Simulation summary

Formula; Theory; Remark; Enthalpic barrier at 298 K from infinitely separated reactants along the singlet reaction path [kJ mol⁻¹]
protonolysis reaction Ga(C₂H₅)F₂(g) + HF(g) → GaF₃(g) + C₂H₆(g); CCSD(T)//ωB97X-D3(BJ); "the same calculation in ωB97M-V missed its lab check on activation energies; its basis overbinds saddles with such heavy atoms, so the barrier is probably too low"; 52.9